GdAgOSe (P4/nmm), on the lattice of LaAgOSe by r2SCAN meta-GGA → magnetic moment 1.75 μB/atom
Mo2TiCrN4 (Imma), on the lattice of Hf2TiCrN4 by r2SCAN meta-GGA → magnetic moment 0.42 μB/atom
CdMnS2 (Cm) by vdW-DF-cx+U → magnetic moment 0.00 μB/atom
AuCo2Sn2 (Pmma) by GGA-PBEsol → magnetic moment 0.09 μB/atom
V3Nb3Ge2Si (P-62m), ferromagnetically ordered by r2SCAN meta-GGA → magnetic moment 0.43 μB/atom
HfPdNiGa (F-43m), fixed TiPdNiGa cell by DFT-LDA → magnetic moment 0.00 μB/atom
Ir3Co (I4/mmm) by DFT-LDA → magnetic moment 0.00 μB/atom
InMn2Rh3 (P4/mmm) by MS1 → magnetic moment 1.45 μB/atom
BaCrF6 (Fm-3m), spins 120° spiral by DFT-LDA → magnetic moment 0.00 μB/atom
GdInSe2 (R-3m) by PBEsol+SOC → magnetic moment 1.74 μB/atom
CrBO4 (I-4) by r2SCAN meta-GGA → magnetic moment 0.17 μB/atom
RhCo2Ni8 (C2/m), -0.8% biaxial strain parallel to (010) by GGA-PBEsol → magnetic moment 0.84 μB/atom
TiMoHfO9 (P4mm) by GGA-PBEsol → magnetic moment 0.33 μB/atom
Ca2MnBr6 (R-3) by Hartree-Fock → magnetic moment 0.56 μB/atom
MgMnCoPt (F-43m), fixed MgMnRhPt cell by HSE06 hybrid DFT → magnetic moment 1.52 μB/atom
FeCo2Ni2 (R3m), -0.75% biaxial strain parallel to (0001) by GGA-PBEsol → magnetic moment 1.34 μB/atom